Q: What does MACE-MPA-0 (machine-learned potential) give for CaMgPb2P4 [Ama2]?
A: The formation energy is -0.12 eV atom⁻¹.

Task: estimate the LAK result for Ga2SSeTe [Cm] (remark: doubtful: it includes the strain energy of another functional's geometry).
Answer: formation energy -0.63 eV atom⁻¹

Task: estimate the rev-vdW-DF2 result for Zn3CdSn2O6 [P4mm].
Answer: formation energy -1.15 eV atom⁻¹

Task: estimate the DFT-r2SCAN result for Ag8Sn2Sb [C2/m].
Answer: formation energy 0.11 eV atom⁻¹